* meyerhofferite (CaB₃O₃(OH)₅·H₂O), (010) facet, H (out of O₂H) termination above H, 2 O (out of O₂H) and H, from the bulk band edges: HSE06 ionization potential 7.17 eV
* MnNbF₆ (Fm3̄m), (100) facet, F termination above MnNbF₄, from the bulk band edges: r2SCAN+U ionization potential 4.72 eV
* Sr₂MnZrO₆ (Fm3̄m), (311) facet, SrO₂ (out of SrO₃) termination above Zr, from the bulk band edges: HSE06 ionization potential 6.43 eV
* Si2SeS3 (Cm), (20-1) surface, ending in S over S and 2 Si, from the bulk band edges: r2SCAN+rVV10 ionization potential 6.36 eV
* CaCuCrS3 (P21/m), (100) surface, ending in Cu over S, from the bulk band edges: HSE06 ionization potential 5.38 eV
* wolframite InTaO₄, (001) facet, O termination above O and InTa, from the bulk band edges: HSE06 ionization potential 8.30 eV
* Ba₃As₄ (Fdd2), (101) facet, 2 As termination above 3 Ba, from the bulk band edges: HSE06 ionization potential 3.92 eV
* KPr(SO4)2 (P-1), (010) surface, ending in O over O and K, from the bulk band edges: r2SCAN (remark: 4f levels left out) ionization potential 7.56 eV
* InAlCl4 (Pnma), (001) surface, ending in Cl over Cl and 2 Cl, from the bulk band edges: r2SCAN+rVV10 ionization potential 7.33 eV
* BaCdSbF (P4/nmm), (101) facet, Ba termination above CdF, from the bulk band edges: r2SCAN+rVV10 ionization potential 2.74 eV
* Cd(H₂PO₃)₂·H₂O (P1̄), (201̄) facet, O (out of HO) termination above H (out of HO) and CdH₂PO₃, from the bulk band edges: r2SCAN+rVV10 ionization potential 7.99 eV
* BiScTeO6 (P-31c), (10-10) surface, ending in Sc (out of ScTe) over 2 O, 2 O, Te (out of ScTe) and 2 O, from the bulk band edges: HSE06 ionization potential 6.18 eV